| Crystal | System | Functional | Remark | Long-range migration enthalpy Em from the ground-state site, q = +1 [eV] |
|---|---|---|---|---|
| H at an interstitial site in a-InGaZnO4 | 168-atom sample no. 6 | r²SCAN | a learned potential made the glass; the activation energy is too high, to judge by measurements | 1.43 |